## tetragonal Be2ReTa2 in P4/mbm
r2SCAN results
occupation n_5d per Ta atom: 3.8
band center ε_5d − EF of occupied Ta states: -2.32 eV
occupation n_5d per Re atom: 5.8
band center ε_5d − EF of occupied Re states: -2.49 eV

## FrNaHgTe2 in Cmme
r2SCAN+rVV10 results
occupation n_5d per Hg atom: 9.9
occupied Hg 5d band center relative to the valence band maximum: -6.62 eV
occupation n_5s per Te atom: 1.9
occupied Te 5s band center relative to the valence band maximum: -9.91 eV
occupation n_5p per Te atom: 5.0
occupied Te 5p band center relative to the valence band maximum: -0.98 eV